| Compound | System | Theory | Remark | ΔBE(Cu 2p3/2) vs. the substrate peak [eV] | Cu 2p3/2 XPS shift due to final-state effects, measured from the substrate's own peak [eV] |
|---|---|---|---|---|---|
| clean (111)-oriented Cu2O surface | surface Cu atom (bonded to O; 2.8 Å below the adsorbate-free surface's top heavy atom) beside reacted Si2Cl6 (split into Cl4Si2 (on Cu and O) and 2 × Cl (on Cu)), θ = 0.81 nm⁻² | r2SCAN ΔSCF on r2SCAN+rVV10 geometries | its lab check passed, but had no case like this; another termination may be more stable; the surface is metastable, as it has a lower form; other products may be lower; less sure, as electrons probably drifted into a level that the hole pulls down; less sure for a transition metal in a compound | -0.09 | 0.16 |